SOGGA gives a two-dimensional structure of Ca2MnI6 (P-31m, No. 162) (2 ML) an electron affinity of 3.95 eV. HSE12 predicts that the (001) facet of K2UO4 (I4/mmm, No. 139) (d_slab = 13.2 Å) (remark: doubtful: the k-points may have missed a band edge, or a crossing of bands) has an electron affinity of 0.48 eV. r2SCAN+D3(BJ) gives a two-dimensional structure of SrO4Cl2 (Ccce, No. 68) (2 ML) an electron affinity of 1.87 eV. PBEsol gives the (110) facet of zircon-type ScVO4 (I4_1/amd, No. 141) (d_slab = 12.0 Å) an electron affinity of 5.27 eV. PBEsol gives the (10-10) facet of MgSc2SnO6 (P-3m1, No. 164) (d_slab = 8.7 Å) an electron affinity of 4.04 eV. r2SCAN gives the (10-10) facet of CsKNa2Te2 (P-3m1, No. 164) (d_slab = 13.9 Å) an electron affinity of 2.45 eV. HSE06 predicts that a sheet of WMoS4 has an electron affinity of 4.04 eV. HISS+SOC gives the (110) facet of LiBaGaP2 (C2/m, No. 12) (d_slab = 7.6 Å) an electron affinity of 2.77 eV. TASK predicts that the (11-20) surface of Cd2HgSSe2 (P3m1) (4.3 Å film) has an electron affinity of 3.21 eV. PBEsol gives the (11-20) facet of MgCdZn2Te4 (R3m, No. 160) (d_slab = 8.8 Å) an electron affinity of 3.55 eV. N12 gives the (11-20) surface of Mg2CdHgSe4 (P3m1) (10.7 Å film) an electron affinity of 3.98 eV. r2SCAN gives the (100) facet of MgHg2SSe2 (Cmc2_1, No. 36) (d_slab = 12.7 Å) an electron affinity of 4.61 eV. r2SCAN gives the (001) facet of K2Ag2GeS4 (Fddd, No. 70) (d_slab = 20.7 Å) an electron affinity of 2.72 eV. SOGGA gives the (100) surface of BiSO (I4/mmm) (3.9 Å film) an electron affinity of 3.44 eV. PBEsol predicts that the (100) facet of YAuO (P4/nmm, No. 129) (d_slab = 3.8 Å) has an electron affinity of 3.62 eV. HSE06 gives the (010) facet of Pb2SnS3 (Pmmn, No. 59) (d_slab = 12.4 Å) an electron affinity of 3.01 eV. PBEsol gives the (11-20) facet of RbCaCl3 (R3c, No. 161) (d_slab = 15.1 Å) an electron affinity of 2.22 eV. HISS predicts that the (11-20) surface of MgPbSnS3 (P3m1) (5.9 Å film) has an electron affinity of 3.86 eV. WC gives the (001) facet of LaBrI2 (P2_1/m, No. 11) (d_slab = 7.5 Å) an electron affinity of 3.74 eV. r2SCAN predicts that the (010) facet of MgCdZnTe3 (Cm, No. 8) (d_slab = 6.7 Å) has an electron affinity of 3.37 eV. HISS gives the (11-20) facet of RbCrSe2 (R-3m, No. 166) (d_slab = 7.6 Å) an electron affinity of 3.01 eV. HSE06 gives the (10-10) facet of Zn3Se2Te (P6_3mc, No. 186) (d_slab = 3.5 Å) an electron affinity of 2.99 eV. mBEEF predicts that the (100) facet of m-HfO2 (d_slab = 5.0 Å) has an electron affinity of 3.70 eV. Experiment gives HfO2 (phase not stated) an electron affinity of 2.7 eV. HSE06 gives the (100) facet of ordered Cd0.6Zn0.4S (Imm2, No. 44) (d_slab = 5.9 Å) an electron affinity of 3.58 eV.